| compound | space group | case | functional | density of states within about 0.2 eV of the Fermi energy [states/eV per atom] |
|---|---|---|---|---|
| Hf2TaS2Se4 | P3m1 | +1.6% strain applied along the [0001] axis | HSE | 0.210 |